| compound | case | functional | remark | silicon–silicon bond length [Å] | d_min(Si–Ge) [Å] | length of the longest silicon–germanium bond [Å] | length of the Si–Si bond to the adsorbate [Å] |
|---|---|---|---|---|---|---|---|
| Si0.5Ge0.5(100) with Si–OH and Ge–H on every dimer, alternating sides along the dimer row | surface Si atom (bonded to Si and 2 Ge, and to Si of the adsorbate; 1.6 Å below the adsorbate-free surface's top heavy atom) beside reacted Si2H6 (split into SiH3 (on Si) and H4OSi (with OH from the slab, with no bond to the surface)), coverage 0.82 per nm² | r2SCAN+rVV10 | one random arrangement of the alloy; other products may be lower | 2.36 | 2.40 | 2.45 | 2.33 |